{"compound": "Ga2EuS2Se2", "space_group": "Pm", "system": "+3% equibiaxial strain in (001)", "method": "PBE", "lattice parameter along the a axis [Å]": 6.301, "lattice constant b [Å]": 11.02, "length of lattice vector c [Å]": 6.194, "calculated density [g/cm³]": 4.605, "average nearest-neighbor distance [Å]": 2.477, "shortest Se–X distance (X in the first shell) [Å]": 2.427}
{"compound": "wurtzite cadmium(II) telluride", "method": "PBEsol", "lattice parameter along the a axis [Å]": 4.569, "length of lattice vector c [Å]": 7.495, "calculated density [g/cm³]": 5.884, "average nearest-neighbor distance [Å]": 2.801, "shortest Cd–X distance (X in the first shell) [Å]": 2.801, "maximum first-shell Cd–neighbour separation r_max [Å]": 2.806, "observed": "a = 4.57, c = 7.47 Å (hexagonal), density = 5.9 g/cm³ (wurtzite, 300 K)"}